| Crystal | Space group | System | Method | Remark | Result |
|---|---|---|---|---|---|
| HfS$_3$SeV | Pm | - | r2SCAN+rVV10 | - | E$_f$ -1.4 eV per atom |
| BiH$_6$V | R$\bar{3}$ | - | PBEsol+SOC | - | electronic DOS in a window of about ±0.2 eV centered on the Fermi energy 0.746 states/eV per atom; maximum local spin moment 1.726 Bohr magnetons; magnitude of the largest atomic orbital magnetic moment 0.078 Bohr magnetons |
| Cl$_4$HK$_5$ | R$\bar{3}$m | - | hybrid DFT (HSE06) | - | computed electronic band gap 4.5 eV |
| CrPbRh$_2$ | I4/mmm | - | revTPSS | - | computed electronic band gap 0.0 eV |
| CoGaU | P$\bar{6}$2m | - | DFT-PBEsol | - | V/N 16 Å3/atom |
| CuPdRh$_6$ | C2/m | - | r2SCAN+rVV10 | doubtful: it includes the strain energy of another functional's geometry | E$_f$ 0.1 eV per atom |
| GeSeTe | - | two-dimensional crystal, biaxially strained in plane by -0.5% | hybrid DFT (HSE06) | - | computed electronic band gap 0.0 eV |
| Al$_4$Rh$_5$Tl | P4/mmm | - | DFT-PBEsol | - | lowest optical-branch frequency at the BZ center (negative for an imaginary mode) 49.96 1/cm |
| MoH3F3 | R3m | - | rev-vdW-DF2 | - | V/N 8 Å3/atom |
| Br$_2$Cl$_4$K$_2$Te | I4/mmm | - | DFT-PBEsol | - | harmonic mean of the directional hole effective masses 1.239 m₀ |
| BiKLiTl | R3m | - | hybrid DFT (HSE06) | - | E$_f$ -0.4 eV per atom |
| In2Si | Fm-3m | - | DFT (r2SCAN) | - | theoretical density 5.663 g/cm^3; mean nearest-neighbour distance 2.906 angstrom; lattice parameter a 6.711 angstrom; average distance from the Si site to its 8 nearest neighbors 2.906 angstrom |